Computed values

DFT-r2SCAN gives W2CuGa (Pmmm, no. 47) a formation enthalpy of 0.30 eV per atom. DFT-PBEsol predicts that CaGaAlS4 (P4/nbm) has an elastic tensor component C13 of 19.26 GPa, an elastic tensor component C33 of 133.5 GPa, an elastic tensor component C44 of 24.16 GPa, a Poisson's ratio (Hill) of 0.246, a longitudinal sound velocity vl (polycrystalline) of 5.147 km/s and an aggregate shear-wave velocity VS of 2.989 km/s. PET-OMAD-S (machine-learned potential) predicts that Zr5Si (Cmmm, no. 65) has a mean atomic volume of 20.2 Å^3/atom. DFT (LDA) gives La5Ag (P4/mmm, no. 123) (biaxially strained by +2% in the (110) plane) a N(E) within ~0.2 eV of EF of 1.609 states/eV per atom. DFT-r2SCAN gives WRu (Pm-3m, no. 221) (cell parameters taken from TiRu) (remark: doubtful) a highest spin magnetic moment among all atomic sites of 0.695 μ_B. DFT-r2SCAN predicts that CeSH (P63/mmc, no. 194) has a mean atomic volume of 17.3 Å^3/atom. r2SCAN+rVV10 gives Y2AlInBr8 (P-1) (on the lattice of Y2AlInI8) (remark: without LO-TO splitting) a highest Γ-point phonon frequency of 207 cm-1. r2SCAN+SOC predicts that W7Ge (Pm-3, no. 200) has a calculated Eg of 0.00 eV. DFT-PBEsol predicts that HfZr2Co3Zn3In3 (Imm2, no. 44) (biaxially strained by +0.5% in the (001) plane) has a lowest zone-centre optic mode frequency (negative when imaginary) of 44.54 cm-1. DFT-PBEsol predicts that V2MoZn (P4/nmm, no. 129) has an elastic tensor component C13 of 123.1 GPa, an elastic tensor component C33 of 222.9 GPa, an elastic tensor component C44 of 41.56 GPa, a highest spin magnetic moment among all atomic sites of 0.736 μ_B, a Poisson's ratio (Hill) of 0.356 and a longitudinal sound velocity vl (polycrystalline) of 5.593 km/s. DFT-PBEsol gives Sc3ZnN (P63/m, no. 176) (remark: without LO-TO splitting) a highest Γ-point phonon frequency of 705 cm-1. MS2 gives MgAs2 (Pna21, no. 33) a mean atomic volume of 26.8 Å^3/atom. DFT-HSE06 predicts that InGa3AsP3 (R3m, no. 160) has a calculated minimum vertical band gap of 1.606 eV. AM05 predicts that CdI3 (C2, no. 5) (remark: doubtful: it includes the strain energy of another functional's geometry) has a formation enthalpy of -0.53 eV per atom. DFT-PBEsol predicts that LaLuV2O8 (I-4m2, no. 119) has a low-frequency dielectric constant of 13.1. optB88-vdW predicts that InAl6P7 (R3m, no. 160) (remark: doubtful: it includes the strain energy of another functional's geometry) has a formation enthalpy of -0.66 eV per atom. SCAN+rVV10 predicts that Sc2InAlGaN5 (Cm, no. 8) has an effective mass of electrons of 0.58 m₀. evGW0@r2SCAN predicts that Cs2Bi2O5 (P1, no. 1) has a calculated minimum vertical band gap of 3.479 eV. DFT-PBEsol gives VRhGe (F-43m, no. 216) (remark: doubtful) a low-frequency dielectric constant of 45.0. AM05 gives tantalum monoxide (P4/nmm, no. 129) (under uniaxial strain of +2.4% in the [001] direction, other dimensions fixed) a N(E) within ~0.2 eV of EF of 0.620 states/eV per atom, an average band velocity magnitude at EF of 4.138 10⁵ m/s, an E_strained − E_unstrained of 6.800 meV per atom and a tension-positive uniaxial stress of 7.244 GPa. DFT (LDA) predicts that TiNb5N3 (Cm) has a N(E) within ~0.2 eV of EF of 0.353 states/eV per atom. HLE16 predicts that BaSr2O3 (P-3m1, no. 164) has a one-third of the trace of the high-frequency dielectric tensor of 3.333, a mean long-wavelength refractive index of 1.826 and a signed birefringence (nε − nω) of 0.000. DFT-HSE06 gives δ-AuSn (+1% [0001] uniaxial strain) a lowest zone-centre optic mode frequency (negative when imaginary) of 52.80 cm-1. DFT-PBEsol predicts that In7P2As2Sb3 (I-4m2, no. 119) (remark: doubtful) has a κL perpendicular to c at 300 K of 9.095 W m-1 K-1. DFT-HSE06 gives Ge6SSe3Te2 (Pmm2, no. 25) a calculated Eg of 0.36 eV. DFT (LDA) gives Heusler FeCo2Ge a N(E) within ~0.2 eV of EF of 1.497 states/eV per atom, an average band velocity magnitude at EF of 1.804 10⁵ m/s, a spin polarisation of the electronic states near the Fermi level of -71.26 % and a highest spin magnetic moment among all atomic sites of 2.518 μ_B. vdW-DF-cx predicts that Ta9Sn2Pb (C2/m, no. 12) (biaxially strained by -1.2% in the (100) plane) has a N(E) within ~0.4 eV of EF of 0.701 states/eV per atom. vdW-DF-cx gives SrZnGeS4 (I-4, no. 82) a mean atomic volume of 23.4 Å^3/atom. rSCAN predicts that HfAuGa (F-43m, no. 216) has an effective mass of electrons of 0.41 m₀. DFT-HSE06 predicts that RbCl2F (P4/mmm, no. 123) has a calculated minimum vertical band gap of 4.005 eV. DFT-PBEsol gives WMoO4 (Cmmm, no. 65) (-0.75% [001] uniaxial strain) a calculated Eg of 0.00 eV. PET-OMAD-S (machine-learned potential) gives Ba2SrSeO6 (Fm-3m, no. 225) (remark: without LO-TO splitting) a highest Γ-point phonon frequency of 712 cm-1.